Task: estimate the DFT (r2SCAN) result for an O atom (bonded to 1 In and 2 Ga; 3.99 Å from the defect) at an O vacancy holding two H (charge +2; as one H on metal and a hydroxyl; the missing O was bonded to 2 Ga and 2 Zn; nearest metals Zn at 1.5 Å, Ga at 1.9 Å, Zn at 2.2 Å, Ga at 2.3 Å and Ga at 3.3 Å) in amorphous mixed oxide of indium, gallium and zinc in the atomic proportions 1:3:2 (remark: not checked against measurements; a learned potential made the glass; without the cell's charged background, about 0.2 eV higher per unit of positive charge; with the core hole its sign may differ).
Answer: O 1s XPS binding energy shift (initial-state approximation) referenced to the mean of all O sites in the defect-free film 0.51 eV and O 1s binding energy shift without final-state effects, relative to the same atom in the absence of the defect 0.00 eV

Task: estimate the rev-vdW-DF2//r2SCAN+rVV10 result for Sn(NMe2)4 adsorbed on bare rutile TiO2(110) (coverage 0.87 per nm², reacted: split into SnC6H18N3 (on O and Ti) and C2H6N (on Ti), 1 Sn-N bond opened) (remark: not checked against measurements; depends on the slab's thickness; other products may be lower).
Answer: reactive chemisorption energy, gas-phase reference (negative = exothermic) -2.77 eV

Task: estimate the hybrid DFT (HSE06) result for Ge on Al's site next to interstitial O in alpha-Al2O3 in R-3c (in its lowest form at each charge) (remark: not checked against measurements).
Answer: minimum principal component of the elastic dipole tensor, charge state -1, Fermi level at the valence band maximum (positive for expansion) 6.4 eV, intermediate principal double-force moment of the defect (elastic dipole, positive = expansive), charge -1, Fermi level at the top of the valence band 20.9 eV and largest elastic dipole eigenvalue at charge -1, Fermi energy at the valence-band maximum (positive if the lattice expands) 23.6 eV

Q: What does r2SCAN+rVV10 give for the band of the Hf-O stretch of O bonded to Hf and Mo (mixed with the skeletal bend at Mo bonded to Cl, N and four O; the lower in wavenumber of 2 such; one mode per cell) at the reacting site after the step N-H* + MoO2Cl2 → N-MoO2Cl* + HCl on amine-functionalized monoclinic HfO<sub>2</sub>(001) (3.8 bridging NH<sub>2</sub> per nm², 3.8 bridging OH per nm²) (1.1 nm² supercell) (remark: the product may have lower forms; less sure, as it couples to atoms that were held)?
A: The relative weight of the specified vibration in the band is 39 %.

Task: estimate the hybrid DFT (HSE06) result for Y on Zr's site next to Y on Zr's site in ZrSiO4 in I41/amd (charge -1, spin 1/2, about Cs symmetry, nucleus: O with 1 Si at 1.68 Å and 2 Y at 2.34 to 2.47 Å, with the most spin).
Answer: ¹⁷O principal hyperfine coupling constant (smallest in magnitude) 74.1 MHz, oxygen-17 hyperfine interaction tensor eigenvalue with the middle absolute value 75.5 MHz, ¹⁷O A-tensor eigenvalue of largest magnitude -279 MHz and core-polarization contribution to the ¹⁷O isotropic hyperfine coupling constant 98.6 MHz

Task: estimate the hybrid DFT (HSE06) result for Zr-site Ni in m-zirconia (spin magnetic moments of 2 and 1 μB in charge states -2 and -3, respectively) (remark: the carrier changes its orbital on the way; one vibration describes it poorly; from an extrapolated curve; such barriers missed their lab check, and real ones can be far lower).
Answer: Marcus electron-capture barrier, q = -2 0.30 eV

Q: What does r2SCAN with HSE06 band edges give for Sc on In's site in InAlP2 in P-4m2 (in the growth that favours it most, with chemical potentials relative to the elements of -3.39 eV for Sc and -0.76 eV for In) (remark: the defect may not keep this charge in a larger cell; not checked against measurements)?
A: The formation energy (charge -1, Fermi level at VBM) is 3.91 eV and the formation energy (charge -2, Fermi level at VBM) is 6.68 eV.

Q: What does PBE0-D3(BJ)/SMD//B3LYP-D4 give for hydrolysis of the In–As bond in the InAs cluster model In(OH)<sub>2</sub>(H<sub>2</sub>O)-AsH<sub>2</sub> by H2O in aqueous solution (no further explicit waters, etchant at 1 mol/L, hydrolysis) (remark: this method missed its lab check; the change with temperature is unreliable; the metal has fewer neighbors than in many solids, so may react far more easily than its film; the metal may hold too few waters; ωB97M-V's barriers on metals are below measured ones)?
A: The log10 of the Eyring rate constant per bond (s⁻¹) in pure water at 80 °C is -3.0 and the log10 of the Eyring rate constant per bond (s⁻¹) in pure water at 160 °C is -1.1.